Computed values

Within r2SCAN+rVV10, a Ta atom (bonded to 5 F, and to O of the surface) of intact adsorbed TaF5 on α-cristobalite SiO2(101) slab with single (Q3) silanols at a coverage of 4.9 nm⁻² (surface concentration Γ = 0.61 nm⁻²) is found to have a shortest Ta–F bond length of 1.84 Å, a maximum bond distance r_max(Ta–F) of 1.91 Å, a distance from adsorbate Ta to the bonded surface O atom of 2.22 Å and a Δz above the uppermost heavy atom of the adsorbate-free surface of 2.1 Å. A Ta atom (bonded to 5 F, and to 3 O of the surface) of intact adsorbed TaF5 on amorphous Al2O3 with 7.2 OH per nm² (coverage 0.90 per nm²) was studied in r2SCAN+rVV10 (remark: one small patch, and a learned potential made the glass; the surface is metastable, as it has a lower form; a bond of the surface opens), where its shortest Ta–F bond length equals 1.87 Å, its maximum bond distance r_max(Ta–F) equals 2.15 Å, its shortest Ta–O_surf bond distance equals 2.21 Å, its d_max(Ta–O_surf) equals 2.67 Å and its Δz above the uppermost heavy atom of the adsorbate-free surface equals 0.4 Å.